{"compound": "monoclinic PbCd2ZnF8", "space_group": "P2/m", "method": "DFT-HSE06", "calculated minimum vertical gap between the valence and conduction bands [eV]": 5.26, "calculated band gap with SOC [eV]": 4.74, "calculated direct gap E_g,dir with spin-orbit coupling included [eV]": 5.09}
{"compound": "Mn2PaO6", "space_group": "I4/mmm", "method": "r2SCAN+U", "Re(ε) at 633 nm": 5.1, "imaginary part of the dielectric function at 633 nm": 3.2}
{"compound": "orthorhombic VMoCr14", "space_group": "Cmmm", "method": "DFT-r2SCAN", "m(V) [μ_B]": -1.73, "m(Mo) [μ_B]": -1.03}
{"compound": "trigonal PaTiI6", "space_group": "P-31m", "method": "r2SCAN+U+rVV10", "effective mass of electrons [m_e]": 7.10}